Computed values

CdAu₂GeTe₄ (No. 121)
functional: PBEsol
remark: without LO-TO splitting
ω_max(Γ): 218 cm^-1